formula; functional; remark; result
gas-phase conversion of TaBr3Cl2 to TaBr2Cl3 via protonolysis by HCl with release of HBr; ωB97X-D3(BJ); -; "Ta–Br bond distance (reacting bond, first reactant) 2.41 Å; MBO of the reacting Ta–Br bond in reactant 1 1.22; Ta partial charge in the first reactant (Hirshfeld scheme) 0.52 e; second reactant's reacting H–Cl bond length 1.28 Å; H–Cl Mayer bond order in the second reactant (reacting bond) 0.99"
the gas-phase insertion TaBr5 + SiHCl → Ta(SiHBrCl)Br4; ωB97X-D3(BJ); the bond is only partly broken in the product; "r(Ta···Br) in the product (cleaved bond) 2.88 Å; Mayer bond order of the broken Ta-Br bond in the product 0.39; r_Ta–Si (new bond, product geometry) 2.56 Å; Mayer bond order (MBO) of the newly formed Ta–Si bond in the product 0.86; r_Si–Br (new bond, product geometry) 2.28 Å; Mayer bond order (MBO) of the newly formed Si–Br bond in the product 0.94"